{"formula": "KZnAs", "sg": "P63/mmc", "case": "gap: HSE06, wavelength: 800, thickness: 500", "xc": "r2SCAN+rVV10 with independent particles and HSE06's gap, where absorption reaches 1 per μm", "absorption onset (α = 1 μm⁻¹) [eV]": 1.26}
{"formula": "rhombohedral Mo3 S3 Te1", "sg": "#148", "xc": "r2SCAN+rVV10", "average volume per atom [Å^3/atom]": 19.6}
{"formula": "triclinic ferric oxyhydroxide", "sg": "#1", "xc": "r²SCAN", "maximum local moment m_max [Bohr magnetons]": 3.85, "saturation magnetization [T]": 0.00, "energy of the lowest non-ferromagnetic order relative to the ferromagnetic state [meV per magnetic atom]": -226, "expt.": "FeO(OH) (α (goethite), Pnma): ordered moment 4 μB (for Fe); FeO(OH) (α, goethite, Pnma): saturation magnetisation 0.0025 T (298 K, approximate, weak ferromagnetism of antiferromagnet)"}
{"formula": "SrCaCu2P2", "sg": "P63/mmc", "xc": "HSE06", "theoretical E_g (direct) [eV]": 1.20, "mass density [g/cm3]": 4.44, "ΔE vs. competing phases [meV/atom]": 14}